DFT results

Q: What does r2SCAN give for LiLaSn2 [Cmcm]?
A: The formation energy is -0.71 eV per atom.

Task: estimate the r²SCAN+rVV10 result for EuIn2As2 [P63/mmc].
Answer: formation energy -0.80 eV per atom